DFT results

r2SCAN-D4//ωB97X-D3(BJ) predicts that the gas-phase dissociative ionization e⁻ + WCl5(NHMe) → WCl5 + NHMe⁺ (rearranged) + 2 e⁻ (remark: not checked against measurements) has a 0 K thermochemical threshold energy of 8.51 eV.
PBEsol predicts that the band of the antisymmetric Si-C stretch of CH3 bonded to Si (mixed with the rock of CH3 bonded to Si; one mode per cell) at the reacting site after the step N-H* + SiMe3Cl → N-SiMe3* + HCl on NH2/NH-terminated β-Si3N4(0001) (6.0 NH2 nm⁻², 6.0 NH nm⁻²) (1.5 nm² cell) (remark: the product may have lower forms) has a mean bond distance of the stretching bonds of 1.878 angstrom.
a mean-field microkinetic model on r2SCAN+rVV10//rev-vdW-DF2 (worse than guessing on published processes) predicts that AB-type thermal ALD of Rh on the Rh(111) substrate with Rh(acac)(cod) (A) and (CH3)3CNH2 (B) (doses: 10 Pa for 2 s then 100 Pa for 10 s, with 5 s purges, acac: acetylacetonate, cod: 1,5-cyclooctadiene) (remark: this model missed its lab check; the model has no sink for the precursor's carbon, so any that stays limits growth; the slab's lower magnetic state isn't used; no growth of Rh, with solid C favoured; that may be false, as this functional puts deposition too far uphill) has a net growth per cycle (GPC) of Rh at 100 °C of 0.00 atoms/nm², a net growth per cycle (GPC) of Rh at 200 °C of 0.00 atoms/nm², a net growth per cycle (GPC) of Rh at 300 °C of 0.00 atoms/nm² and a net growth per cycle (GPC) of Rh at 400 °C of 0.00 atoms/nm².
rev-vdW-DF2 on r2SCAN+rVV10 geometries gives one K atom on free-standing pristine graphene (remark: not checked against measurements; assumes that the spin changes freely) a trans-sheet penetration energy barrier measured from the as-landed position of 15.59 eV.